Computed values

formula	symmetry	case	functional	remark	result	observed
GaAl2P2As	Imm2	-	r2SCAN meta-GGA	-	volume 21.2 Å³/atom	-
manganese cobalt nickel boride MnCoNi<sub>2</sub>B<sub>2</sub>	Fmm2	-	DFT (PBEsol)	-	calculated band gap 0.00 eV	-
SnGeO4	Pnc2	neutral O vacancy (next to 2 Ge and 1 Sn), 24-atom cell	DFT (PBE)	-	mean radial shift ⟨Δr⟩ of the defect's first neighbours (negative if inward) -0.025 Å; maximum change in position of a host atom 0.261 Å	-
AlGa<sub>2</sub>BSb<sub>4</sub>	R3m	V<sub>Ga</sub>[0] (site 2 of 2), 32-atom supercell, elemental reference states	DFT-LDA	doubtful: it includes the strain energy of another functional's geometry	formation energy 1.70 eV	-
wurtzite aluminum arsenide(11-20)	P6<sub>3</sub>mc	4.0 Å thin film	RPBE+D3	-	electron affinity (EA) 3.58 eV	AlAs (F-43m): electron affinity 3.5 eV (300 K)
AlScGa<sub>2</sub>In<sub>4</sub>N<sub>8</sub>	C2	-	r2SCAN+D3(BJ)	-	volume 13.5 Å³/atom	-
YLuSe2F2	R-3m	(11-20) surface, 8.1 Å film	DFT (PBEsol)	-	ionization potential 5.31 eV	-
B6C3SeS2	-	sheet	PW91	-	calculated widest DOS gap near the Fermi level E<sub>F</sub> 1.221 eV; calculated HOMO-LUMO gap 1.221 eV	-
CoCuSn<sub>2</sub> intermetallic	P-3m1	-	DFT-LDA	-	calculated band gap 0.00 eV	-
aluminum bismuth oxide Al<sub>3</sub>BiO<sub>6</sub>	R3	-	DFT (PBEsol)	-	Debye temperature Θ<sub>D</sub> from the average sound velocity 598.0 K	-
GeBiSbSe<sub>4</sub>	R3m	freestanding sheet, number of layers: 1	rev-vdW-DF2	-	formation energy -0.24 eV atom⁻¹	-
InSb<sub>3</sub>SeTe<sub>5</sub>	Pm	-	SevenNet-0+D3(BJ) (machine-learned potential)	-	lowest optical-branch frequency at the BZ center (negative for an imaginary mode) 36.02 cm^-1	-
ScCl<sub>3</sub> (scandium chloride)	-	Te<sub>Cl</sub> in a sheet, 1/24 substitution	HSE06 hybrid DFT	doubtful	calculated widest DOS gap near the Fermi level E<sub>F</sub> 1.954 eV	-
HfZrO<sub>4</sub> (HZO)	I-4m2	(100) slab, 4.0 Å thin film	DFT (PBE)	-	calculated smallest direct gap 4.784 eV	-
strontium titanium tin oxide Sr<sub>2</sub>TiSnO<sub>6</sub>	I4/m	(100) slab, 11.2 Å thin film	PET-OMat-S+D3(BJ) (machine-learned potential)	-	γ<sub>surf</sub> 1.29 J m⁻²	-
MnCrP<sub>2</sub>S<sub>6</sub>	C2	-	rev-vdW-DF2	-	average layer spacing d<sub>avg</sub> 6.265 Å	-
CdI2-type iron(II) bromide	-	-	rev-vdW-DF2	-	electronic DOS in a window of about ±0.2 eV centered on the Fermi energy 0.955 states/eV per atom; mean magnitude of the group velocity on the Fermi surface 1.203 10⁵ m/s; spin polarization near E<sub>F</sub> -100 %; highest spin magnetic moment among all atomic sites 3.452 Bohr magnetons	ordered moment 4.4 μB (CdI2 type, for Fe, extrapolated to 0 K)
vanadium tungsten molybdenum sulfide V<sub>2</sub>WMoS<sub>8</sub>	Pmm2	-	PBE+D3(BJ)	doubtful: the average over energy may be far from the value at the Fermi level itself, and can even change the other way	electronic DOS in a window of about ±0.4 eV centered on the Fermi energy 0.458 states/eV per atom	-
3R-molybdenum diselenide	-	-	GFN1-xTB (tight binding)	doubtful: it relaxed to a cell whose proportions differ from the given one's by over 8%	volume 20.2 Å³/atom	-
tin lead magnesium selenide SnPb<sub>2</sub>Mg<sub>3</sub>Se<sub>6</sub>	C2/m	-	r2SCAN meta-GGA	-	cell parameter a 7.079 Å; unit cell dimension b 12.26 Å; unit cell dimension c 7.215 Å; ρ<sub>calc</sub> 6.061 g/cm³; average distance from each atom to its closest neighbor 2.840 Å; lattice parameter β (conventional cell) 109.1 deg	-
YAlO3	R-3c	-	DFT (PBE)	-	formation energy -3.27 eV atom⁻¹	YAlO3 (perovskite, Pnma): formation enthalpy -3.7589 eV/atom (298 K)
Hf3ZrS8	P-3m1	-	rVV10	-	calculated widest DOS gap near the Fermi level E<sub>F</sub> 0.862 eV; calculated HOMO-LUMO gap 0.862 eV	-
Ga<sub>3</sub>InSe<sub>2</sub>S<sub>2</sub>	P3m1	Ge<sub>Ga</sub> (next to 1 Ga and 3 S), dopant: Ge, 16.7%	PBE+D3(BJ)	-	cell parameter a 3.788 Å; unit cell dimension c 15.80 Å; average bond length at the dopant site (4 nearest neighbors) 2.415 Å; relative change in mean atomic volume 1.286 %	-
Sn<sub>3</sub>TiS<sub>4</sub>Se<sub>4</sub>	Cm	F<sub>S</sub> (site 2 of 3), 1/8 substitution	r2SCAN meta-GGA	-	substitution energy E<sub>sub</sub> -2.88 eV	-
SnGeSi	P3m1	In<sub>Ge</sub> (next to 1 Ge and 3 Sn), 1/8 substitution	PET-MAD-S 1.6 (machine-learned potential)	-	substitution energy E<sub>sub</sub> 0.64 eV	-
Nb3Au2	I4/mmm	(001) surface, 7.6 Å film	DFT (PBEsol)	-	γ<sub>surf</sub> 1.82 J m⁻²	-
C54 titanium digermanide(001)	Fddd	4.4 Å thin film	r2SCAN meta-GGA	doubtful: it includes the strain energy of another functional's geometry	γ<sub>surf</sub> 1.40 J m⁻²	-
scandium indium aluminum oxide ScInAl<sub>2</sub>O<sub>6</sub>	R3	-	MACE-MPA-0 (machine-learned potential)	-	formation energy -2.85 eV atom⁻¹	-
Co3S4	Fd-3m	Se substituting for S, 12.5% Se	DFT (PBE)	-	electronic DOS in a window of about ±0.4 eV centered on the Fermi energy 0.630 states/eV per atom	-
LiAlS2	R3m	(11-20) surface, 5.7 Å film	DFT (PBE)	-	γ<sub>surf</sub> 0.38 J m⁻²	-
SnSiO<sub>4</sub>	I4<sub>1</sub>md	-	DFT (PBEsol)	-	ρ<sub>calc</sub> 5.811 g/cm³; average distance from each atom to its closest neighbor 1.813 Å; cell parameter a 6.381 Å; unit cell dimension c 5.917 Å; average distance between Si and its 6 nearest neighbours 1.843 Å	-
PbCsBrCl<sub>2</sub>	Pmn2<sub>1</sub>	-	PET-OMAD-S+D3(BJ) (machine-learned potential)	-	formation energy -1.60 eV atom⁻¹	-